Simulation summary

Calculations on AuCoAs (space group P-62m) with PBEsol yield a formation energy from the elements of 0.36 eV atom⁻¹.
Calculations on NaMoSO (space group R3m) with PBEsol yield a volume of 13.4 Å3/atom.
With PBE, we obtain for Fe9PtNi2 (space group P4/mmm) a formation energy from the elements of -0.04 eV atom⁻¹.
With PET-OMat-S (machine-learned potential), we obtain for ordered TiNb0.5Ta0.5Si4 (space group Pmm2) (remark: without LO-TO splitting) a highest optical phonon frequency at Γ of 441 cm^-1.
Calculations on Mn3Fe3Sn2 (space group P4mm) with LAK yield a D(E) averaged from about 0.2 eV below to about 0.2 eV above E_F of 0.586 states/eV per atom, a degree of spin polarisation around E_F of -39.73 % and a highest spin magnetic moment among all atomic sites of 3.917 μ_B.
With PBE+U, we obtain for VNb2O7 (space group Cm) a lattice parameter a of 20.80 Å, a b of 3.853 Å, a length of lattice vector c of 12.09 Å and a ∠(a, c) of the conventional cell of 120.8 deg.
With PET-OMat-S (machine-learned potential), we obtain for NbMoN2 (space group P3m1) a G_H of 191.8 GPa, an aggregate Young's modulus Y (VRH) of 479.0 GPa, a C11 of 488.7 GPa, a C12 of 195.7 GPa, a C13 of 205.1 GPa and a C33 of 707.1 GPa.
With MACE-MPA-0 (machine-learned potential), we obtain for perovskite Sc3AlN a formation energy from the elements of -1.10 eV atom⁻¹.